formula & space group & case & functional & calculated band gap [eV] & experiment \\
\hline
orthorhombic calcium cadmium germanide (Ca$_{2}$CdGe) & #69 & - & DFT (PBE) & 0.00 & - \\
monoclinic NbTi$_{5}$C$_{2}$N$_{2}$ & #5 & (001)-plane biaxial strain: -1% & r2SCAN meta-GGA & 0.00 & - \\
ferroelectric LiNbO3 & R3c & +1.5% biaxial strain in the (0001) plane & SCAN & 3.85 & unstrained LiNbO3 (R3c): band gap 4.19 eV (ultraviolet reflectivity) \\
Zr4Co7Ge6 & Im-3m & -0.5% uniaxial strain along [001] & DFT-LDA & 0.00 & - \\
cubic Ag$_{4}$OS & #215 & - & PBE+U & 0.72 & - \\
rhombohedral In$_{3}$GaSbP$_{3}$ & #160 & (0001)-plane biaxial strain: -0.5% & HSE06 hybrid DFT & 0.86 & - \\
monoclinic Cd$_{2}$Bi$_{2}$S$_{4}$IBr & #8 & +3.6% biaxial strain in (001), no Poisson relaxation & HSE06@PBE & 2.34 & - \\
orthorhombic HfSi$_{3}$O$_{8}$ & #65 & - & HSE06@PBE & 5.38 & - \\